free-standing (101) slab of polar orthorhombic (Pca21) ZrO$_{2}$ with 6 cation layers, polar along c, 1×2 lateral cell, O²⁻ excess on the positive face and equal deficit on the negative face, each 1 per 74 Å² by r²SCAN+rVV10 (remark: not checked against measurements; the bare film is only metastable) -> energy change ΔE on adding charges to the faces of the bare film, per pair (negative if exothermic) -1.057 eV, ionisation potential shift relative to the clean slab (measured from the bulk valence band maximum, averaged over the two faces) 0.14 eV